Simulation summary

Zn5S4Se(11-20) surface (space group #160), 3.8 Å thick film by DFT-PBEsol → E_vac − E_VBM 6.06 eV
LaYGeI2 (space group #160), sheet, layer number N = 1 by revPBE (remark: doubtful) → E_vac − E_VBM 4.69 eV